Im-3m W(100) on R-3 Mo3Te4(10-11) / r²SCAN+rVV10 / work of separation: 2.89 J/m² / shortest distance across: 2.70 Å / contact potential: -0.774 eV
TaS2(0001)/V3B4(001), coincidence cell 2 / r²SCAN+rVV10 / work of separation: 2.95 J/m² / shortest distance across: 2.30 Å / contact potential: 2.09 eV
NiGe(001)/AlN(11-20) / r²SCAN+rVV10 (remark: this method failed a lab check: work of separation) / work of separation: 1.96 J/m²
Cu(100)/Ni(100), coincidence cell 2 / r²SCAN+rVV10 / work of separation: 4.85 J/m² / shortest distance across: 2.49 Å / contact potential: -0.407 eV
Ti2GaC(0001)/BeS(100) / r²SCAN+rVV10 (remark: this method failed a lab check: work of separation) / work of separation: 2.50 J/m²
Pnma SrGd2O4(001) on P42/nmc HfO2(100) / r²SCAN+rVV10 / work of separation: 2.19 J/m² / shortest distance across: 2.08 Å / interface dipole: -0.0847 eV
hexagonal CdS(0001)A/rhombohedral Ga2O3(0001) / r²SCAN+rVV10 / work of separation: 1.09 J/m² / shortest distance across: 2.32 Å / interface dipole: -0.202 eV
Pd(111)/rhombohedral Al2O3(0001) / r²SCAN+rVV10 (remark: this method failed a lab check: work of separation) / work of separation: 1.62 J/m²